At the transition-state theory on r2SCAN+rVV10 level, the reaction O-H* + HfCp(NMe2)3 → O-Hf(C5H5)(NMe2)2* + HNMe2 (HfCp(NMe2)3 = (cyclopentadienyl)tris(dimethylamido)hafnium) at a full inhibitor layer of butyltrihydroxysilane (bound by Si(nBu)(OH)3 + H* → SiC4H11O2* + H2O; 2.8 per nm²) on a-SiO2 (4.1 OH/nm²) (A = 1.45 nm², P = 10 Pa) (remark: not checked against measurements; an unconfirmed saddle; one patch of a glass that a learned potential made; the separated products may be too high; the slab has a lower form; with estimated vibrations) shows a log10 of the site-normalised net rate (s⁻¹) at 150 °C, parallel reactions not considered of -9.6, a log10 of the site-normalised net rate (s⁻¹) at 250 °C, parallel reactions not considered of -8.7 and a log10 of the site-normalised net rate (s⁻¹) at 350 °C, parallel reactions not considered of -8.1.
At the transition-state theory on r2SCAN+rVV10 level, the reaction O-H* + SiMe2(C2H4CF3)(NMe2) → O-SiMe2(C2H4CF3)* + HNMe2 (SiMe2(C2H4CF3)(NMe2) = (dimethylamino)dimethyl(3,3,3-trifluoropropyl)silane) on a-Al2O3 (7.2 OH/nm²) (A = 1.11 nm², P = 10 Pa) (remark: this method missed its lab check on sticking probabilities; a higher saddle may lie on the way; one patch of a glass that a learned potential made; the saddle covers only part of the step; the slab has a lower form) shows a log10 of the site-normalised net rate (s⁻¹) at 150 °C, parallel reactions not considered of 0.6, a log10 of the site-normalised net rate (s⁻¹) at 250 °C, parallel reactions not considered of -0.6, a log10 of the site-normalised net rate (s⁻¹) at 350 °C, parallel reactions not considered of -1.4 and a log10 of the site-normalised net rate (s⁻¹) at 450 °C, parallel reactions not considered of -2.0.
At the transition-state theory on rev-vdW-DF2//r2SCAN+rVV10 level, the reaction N-H* + HfCl4 → N-HfCl3* + HCl at a full inhibitor layer of butanal (bound by butanal → C4H8O*; 0.9 per nm²) on amorphous Si3N4 film surface with NH2 and NH site densities of 4.3 and 4.3 nm⁻², respectively (A = 1.16 nm², P = 10 Pa) (remark: not checked against measurements; from a constrained structure, not a true saddle; its edge-sharing tetrahedra may be unusually reactive; one patch of a glass that a learned potential made; the slab has a lower form; with estimated vibrations) shows a log10 of the site-normalised net rate (s⁻¹) at 150 °C, parallel reactions not considered of 4.0, a log10 of the site-normalised net rate (s⁻¹) at 250 °C, parallel reactions not considered of 4.1 and a log10 of the site-normalised net rate (s⁻¹) at 350 °C, parallel reactions not considered of 4.1.
At the transition-state theory on rev-vdW-DF2//r2SCAN+rVV10 level, the reaction Ru(EtCp)(NC4H4) → C11H12NRu* + H* (by C-H scission; Ru(EtCp)(NC4H4) = (ethylcyclopentadienyl)(pyrrolyl)ruthenium) at a full inhibitor layer of acetic acid (bound by AcOH → C2H3O2* + ½ H2; 7.6 per nm²) on Ru (0001), bare (A = 1.57 nm², P = 10 Pa) (remark: not checked against measurements; an inhibitor lifts off the surface, over an unknown barrier; from a constrained structure, not a true saddle; includes a rearrangement of the surface; the final products' energy is unknown; the inhibitors move aside, over an unknown barrier; with estimated vibrations) shows a log10 of the site-normalised net rate (s⁻¹) at 150 °C, parallel reactions not considered of -69.0, a log10 of the site-normalised net rate (s⁻¹) at 250 °C, parallel reactions not considered of -56.1 and a log10 of the site-normalised net rate (s⁻¹) at 350 °C, parallel reactions not considered of -47.3.